Computed values

According to HISS, orthorhombic In3N2P(100) surface in Imm2, orthorhombic (5.6-Å-thick slab) has a calculated band gap of 1.76 eV.
According to GGA-PBEsol, orthorhombic Sc3InN4(010) surface in Pmmn, orthorhombic (11.3-Å-thick slab) has a calculated band gap of 0.61 eV.
According to HSE, orthorhombic IrNi5(010) surface in Amm2, orthorhombic (6.4-Å-thick slab) has a calculated band gap of 0.00 eV.
According to HSE, orthorhombic CdZn2STe2(010) surface in Imm2, orthorhombic (12.8-Å-thick slab) has a calculated band gap of 1.88 eV.